Calculated properties

When KNO2 (space group Imm2) is calculated with GW (G0W0 from r2SCAN), the calculated band gap is 7.4 eV.
When orthorhombic LiCa2AgAs2 (lithium calcium silver arsenide) (space group Pmc2_1) is calculated with HSE06, the calculated band gap is 1.0 eV.
When orthorhombic Na3ReO2N2 (space group Fmm2) is calculated with an optimally tuned hybrid with spin-orbit coupling, the calculated band gap is 5.2 eV.
We ran r2SCAN+rVV10 on CsSrCl3 (space group Pnma) and found that its calculated band gap is 6.0 eV.